Calculated properties

K2Na2CuPdS4 (space group Cm)
functional: PET-OMAD-S (machine-learned potential)
shear modulus (Hill average): 17.59 GPa
Young's modulus (Hill average): 45.35 GPa
highest zone-centre vibration of the computed cell: 328.4 cm⁻¹
energy of mixing from KNaPdS2 and KNaCuS2 in the Cmc21 structure: 1.521 meV/atom
Poisson's ratio (Hill average): 0.289
longitudinal speed of sound in a polycrystal: 4.290 km/s

Ca2PbBr6 (space group C2/m), atomically thin sheet, 2 monolayers
functional: r2SCAN+rVV10+SOC
ionization energy: 7.2 eV

Ga6Al2NP7 (space group Pm), neutral H interstitial, 32-atom cell
functional: PBEsol
remark: doubtful
net spin moment of the cell: 0.333 μB
largest spin moment on one atom: 0.033 μB

Ta2O5 (space group Cmmm), antimony-for-tantalum substitution (Sb_Ta), sublattice concentration 1/8
functional: DD-RSH-CAM
theoretical widest gap near the Fermi level: 4.997 eV
theoretical gap between filled and empty levels: 4.997 eV
expt.: undoped Ta2O5 (phase not stated): band gap = 4.0 eV

2H-NbSe2 (space group P63/mmc), aluminum-for-niobium substitution (Al_Nb), sublattice concentration 1/8
functional: optB88-vdW
remark: doubtful: the cells may differ in a second way, such as a distortion that only some of them made, so their differences needn't come from the stated change
density of states within about 0.4 eV of the Fermi level: 0.665 states/eV per atom

NiAgZn4 (space group C2/m), (100)-oriented surface, d_slab = 8.6 Å
functional: r²SCAN
theoretical band gap: 0.0 eV

ordered CdS0.8Se0.2 (space group I-4), (100)-oriented surface, d_slab = 9.3 Å
functional: HSE06
surface energy: 0.7 J/m2

TlAsTe2 (space group R3m)
functional: PBEsol
shear modulus (Hill average): 19.99 GPa
Young's modulus (Hill average): 51.24 GPa
elastic constant C11: 64.41 GPa
elastic constant C12: 25.18 GPa
elastic constant C13: 27.93 GPa
elastic constant C33: 61.28 GPa

Ag4TiTe4 (space group I-42m)
functional: GAM
median energy of the optical transitions: 2.918 eV

ordered YGa0.2Al0.8 (space group P4/mmm), (110)-oriented surface, d_slab = 10.1 Å
functional: r2SCAN+SOC
work function: 3.3 eV

Np2Ni2In (space group P4/mbm), (100)-oriented surface, d_slab = 10.5 Å
functional: PBEsol
remark: not the ground state
mean distance to the nearest neighbour: 2.604 Å
distance between the film's outermost nuclei: 9.066 Å
shortest distance between two atoms: 2.471 Å

Ti6C3SO (space group C2)
functional: r²SCAN
density of states within about 0.4 eV of the Fermi level: 0.430 states/eV per atom
energy of mixing from Ti6C3O2 and Ti6C3S2 in the C2/m structure: 59.91 meV/atom

Nb2CSe2 (space group R-3m), sheet, 2 layers
functional: r2SCAN+D3(BJ)
cleavage energy: 0.5 J/m2

Ag4Zn5, thin film exposing the (100) face, ~8 Å slab cut parallel to the {110} planes of the cubic parent structure
functional: optPBE-vdW
work function: 4.3 eV

Sc3Ni3Li2ZnAl3 (space group Imm2)
functional: PET-OMat-S (machine-learned potential)
volume: 15 Å³/atom

ScHfIr2 (space group P4/mmm), (110)-oriented surface, d_slab = 8.8 Å
functional: TM
work function: 4.3 eV